DFT results

P-type carriers in orthorhombic Tl2BeF4 (No. 62) was studied in r2SCAN+SOC (remark: The holes are so heavy that they may hop rather than move in bands, which the calculation assumes), where its maximum power factor divided by relaxation time at room temperature equals 13 ×10¹⁰ W/(m K² s), its maximum power factor divided by relaxation time at 600 K equals 14 ×10¹⁰ W/(m K² s) and its maximum power factor divided by relaxation time at 900 K equals 14 ×10¹⁰ W/(m K² s).

Within r2SCAN+rVV10, trigonal CoTaTe2 (No. 156) (T = 600 K) is found to have a median mean free path of heat carriers of 45 nm, a median v_g (heat carriers) of 2.2 km/s and a thermal-conductivity-weighted median phonon lifetime of 14 ps.

Within r2SCAN meta-GGA, orthorhombic V3B4 (No. 71) is found to have a pressure coefficient of the highest-frequency mode of 4.4 cm-1/GPa, a γ_i of the highest-frequency mode of 1.39, a minimum mode Grüneisen parameter γ_min (ω ≥ 50 cm-1) of 1.13 and a B_0 of 290 GPa.

Within r2SCAN+SOC, electrons in Sr3GeO (Imma) (remark: The undoped crystal's own electrons and holes change the coefficient by 10 μV/K or more up to 10¹⁸ per cm³ at 600 K and up to 10¹⁹ at 900 K, and the second set's often at heavier doping and lower temperature too. Those values hang on the gap, and on giving electrons and holes the same relaxation time. r2SCAN usually makes a gap too narrow. HSE06 gives these bands a gap of 0.56 eV) is found to have a Seebeck coefficient at room temperature and a carrier concentration of 1e+18 cm⁻³ of -370 μV/K, a Seebeck coefficient at room temperature and a carrier concentration of 1e+19 cm⁻³ of -187 μV/K and a Seebeck coefficient at room temperature and a carrier concentration of 1e+20 cm⁻³ of -65 μV/K.

Within r2SCAN meta-GGA, orthorhombic Sr2ZnS3 (No. 62) is found to have an average phonon frequency of the Sr atoms of 113 cm^-1, an average phonon frequency of the Zn atoms of 147 cm^-1 and an average phonon frequency of the S atoms of 218 cm^-1.

Within r2SCAN+rVV10 and r2SCAN, In3SbS6 (P21/m) is found to have a ⟨ε_∞⟩ of 8.41.

BaPt3Cu2 (P6/mmm) was studied in r2SCAN meta-GGA, where its TCR at room temperature equals 0.35 % per K, its specific electrical resistance at 77 K equals 3.7 μΩ-cm, its lowest 8 nm nanowire resistivity among the three axes at room temperature equals 41 μΩ-cm, its current-weighted MFP at room temperature equals 15 nm, its Drude lifetime τ_D at room temperature equals 20 fs and its electronic thermal conductivity LσT at room temperature (Wiedemann–Franz) equals 40 W m⁻¹ K⁻¹.

AgCo5S8 (F-43m) (at 300 K) was studied in r2SCAN meta-GGA, where its size of cubic forces relative to harmonic forces in per cent for classical thermal motion equals 16, its percentage of the inverse lifetime of heat-carrying phonons due to four-phonon collisions equals 5 and its coherence contribution to lattice thermal conductivity in percent equals 1.

Within r2SCAN meta-GGA, CuAu-ordered Ga0.5Al0.5N (No. 115) is found to have an average phonon frequency of the Ga atoms of 244 cm^-1, an average phonon frequency of the Al atoms of 436 cm^-1 and an average phonon frequency of the N atoms of 613 cm^-1.

trigonal Li3GdSb2 (No. 164) (T = 600 K) was studied in r2SCAN meta-GGA, where its 50% thermal conductivity accumulation frequency equals 47 cm^-1 and its 90% thermal conductivity accumulation frequency equals 77 cm^-1.

cubic YCu7O12 (No. 204) was studied in r2SCAN meta-GGA, where its average phonon frequency of the Y atoms equals 144 cm^-1, its average phonon frequency of the Cu atoms equals 270 cm^-1 and its average phonon frequency of the O atoms equals 450 cm^-1.

orthorhombic BaGeN2 (No. 64) was studied in r2SCAN meta-GGA, where its F_vib(50 K) equals 61 meV/atom, its F_vib(100 K) equals 58 meV/atom, its F_vib(200 K) equals 45 meV/atom, its F_vib(298 K) equals 24 meV/atom, its F_vib(600 K) equals -78 meV/atom and its F_vib(1000 K) equals -269 meV/atom.

Within r2SCAN+U, orthorhombic Rb2NaCoF6 (No. 71) is found to have an average phonon frequency of the Rb atoms of 89 cm^-1, an average phonon frequency of the Na atoms of 212 cm^-1, an average phonon frequency of the Co atoms of 282 cm^-1 and an average phonon frequency of the F atoms of 252 cm^-1.

Within r2SCAN+rVV10, In2Te5(I) (T = 600 K) is found to have a frequency at which the normalised accumulated lattice thermal conductivity for 100 nm crystallites reaches 50% of 29 cm^-1 and a frequency at which the normalised accumulated lattice thermal conductivity for 100 nm crystallites reaches 90% of 68 cm^-1.

Within r2SCAN+SOC, p-type carriers in trigonal Ge3TeSe2 (No. 156) (remark: The undoped crystal's own electrons and holes change the coefficient by 10 μV/K or more up to 10¹⁸ per cm³ at 600 K and up to 10¹⁹ at 900 K, and the second set's often at heavier doping and lower temperature too. Those values, of which some even have their sign reversed, hang on the gap, and on giving electrons and holes the same relaxation time. r2SCAN usually makes a gap too narrow. HSE06 gives these bands a gap of 0.55 eV) is found to have a maximum power factor divided by relaxation time at room temperature of 17 ×10¹⁰ W/(m K² s), a maximum power factor divided by relaxation time at 600 K of 48 ×10¹⁰ W/(m K² s) and a maximum power factor divided by relaxation time at 900 K of 80 ×10¹⁰ W/(m K² s).

Mn3SiO4F2 (Pnma) was studied in r2SCAN+U and HSE06, where its clamped-ion dielectric permittivity ε(∞) equals 2.90, its ε_0 − ε_∞ equals 5.89, its refractive index n equals 1.70, its birefringence equals 0.020, its reflectance R (hν < E_g) equals 0.067 and its electronic contribution to the polarizability equals 11.2 Å³ per formula unit.